{"compound": "Mo2O4(P2O7)", "space_group": "Pc", "method": "r2SCAN+U", "modulus of rigidity [GPa]": 35, "Young's modulus [GPa]": 88}
{"compound": "Pb3Re3O11", "space_group": "Pn-3", "method": "DFT-r2SCAN", "modulus of rigidity [GPa]": 53, "Young's modulus [GPa]": 141}
{"compound": "Tl2BiInSe4", "space_group": "R-3m", "method": "DFT-r2SCAN", "modulus of rigidity [GPa]": 20, "Young's modulus [GPa]": 51}
{"compound": "Fe4CoNi", "space_group": "P-3m1", "method": "DFT-r2SCAN", "modulus of rigidity [GPa]": 88, "Young's modulus [GPa]": 229}
{"compound": "Al3Ge2As3", "space_group": "R3m", "method": "DFT-r2SCAN", "modulus of rigidity [GPa]": 47, "Young's modulus [GPa]": 116}
{"compound": "MgGa2WO4Se2", "space_group": "P3m1", "method": "r2SCAN+rVV10", "modulus of rigidity [GPa]": 38, "Young's modulus [GPa]": 97}
{"compound": "Ta9Ir8AuGa2Si7", "space_group": "I-4m2", "method": "DFT-r2SCAN", "modulus of rigidity [GPa]": 89, "Young's modulus [GPa]": 235}
{"compound": "LaGaN2", "space_group": "I-42d", "method": "DFT-r2SCAN", "modulus of rigidity [GPa]": 53, "Young's modulus [GPa]": 139}
{"compound": "Ga3GeSbAs2", "space_group": "Imm2", "method": "r2SCAN+rVV10", "modulus of rigidity [GPa]": 44, "Young's modulus [GPa]": 107}
{"compound": "TeO2", "space_group": "P-42_1m", "method": "DFT-r2SCAN", "modulus of rigidity [GPa]": 23, "Young's modulus [GPa]": 57, "experiment": "TeO2 (P41212): Young's modulus 45 GPa; TeO2 (tetragonal, P41212): shear modulus 18.99 GPa (298 K, Hill average from single-crystal constants, ultrasonic pulse)"}
{"compound": "Ta2Si4O13", "space_group": "P321", "method": "DFT-r2SCAN", "modulus of rigidity [GPa]": 32, "Young's modulus [GPa]": 83}
{"compound": "HfTa3Nb4", "space_group": "Im-3m", "method": "DFT-r2SCAN", "modulus of rigidity [GPa]": 45, "Young's modulus [GPa]": 124}
{"compound": "Li2Si2O5", "space_group": "Aem2", "method": "DFT-r2SCAN", "modulus of rigidity [GPa]": 43, "Young's modulus [GPa]": 108, "experiment": "Li2Si2O5 (amorphous): shear modulus 30 GPa, Young's modulus 81.1 GPa"}
{"compound": "CaGeTe2", "space_group": "Pmn2_1", "method": "r2SCAN+rVV10", "modulus of rigidity [GPa]": 24, "Young's modulus [GPa]": 61}
{"compound": "MgHf2N3", "space_group": "Pnma", "method": "DFT-r2SCAN", "modulus of rigidity [GPa]": 183, "Young's modulus [GPa]": 439}
{"compound": "Ta11Al4", "space_group": "P42/mnm", "method": "DFT-r2SCAN", "modulus of rigidity [GPa]": 78, "Young's modulus [GPa]": 204}